Computed values

According to hybrid DFT (HSE06), a (110) slab of NiRhMo2 in #47 (t_film = 6.6 Å) has a work function of 4.96 eV. At the DFT (r2SCAN) level, a (001) slab of AlAg3 in #15 (t_film = 4.7 Å) shows a D(E) averaged from about 0.2 eV below to about 0.2 eV above E_F of 0.401 states/eV per atom.